DFT results

PBEsol + Landauer transport run on interstitial O solute atom at the Σ27 asymmetric grain boundary of bcc Mo, (1 -4 1)/(-11 -4 5), 35.4°, site 2 of 87, sorted from most to least stable with an ML potential, 0.79 solute atoms nm⁻² (remark: the same calculation in r2SCAN missed its lab check on pure metals' clean boundaries; the solute changed the boundary's structure) finished: specific resistance added to the clean boundary's = 0.054 fΩ m², specific resistance = 0.963 fΩ m², mean electron reflection probability (incident from the (1 -4 1) grain) = 55.1 %, mean electron reflection probability (incident from the (-11 -4 5) grain) = 54.5 %, Landauer conductance per area = 0.5693 ×10¹⁵ S/m²
PBEsol + Landauer transport run on C at the Σ5 (210)[001] symmetric tilt grain boundary in fcc Cu, interstitial, 1.17 solute atoms per nm² (remark: the same calculation in r2SCAN missed its lab check on pure metals' clean boundaries) finished: specific resistance added to the clean boundary's = 0.079 fΩ m², specific resistance = 0.219 fΩ m², mean electron reflection probability = 20.3 %, Landauer conductance per area = 0.9247 ×10¹⁵ S/m²
LAK + Landauer transport run on C at the (11-21)[1-100] symmetric tilt grain boundary in hcp Ru, interstitial, 4.77 solute atoms per nm² (remark: the same calculation in r2SCAN missed its lab check on pure metals' clean boundaries) finished: specific resistance added to the clean boundary's = 0.255 fΩ m², specific resistance = 0.654 fΩ m², mean electron reflection probability = 50.7 %, Landauer conductance per area = 0.7758 ×10¹⁵ S/m²